First-principles data

HISS run on RhO2F6 (space group P-1) finished: highest spin moment of any atom = 1.304 Bohr magnetons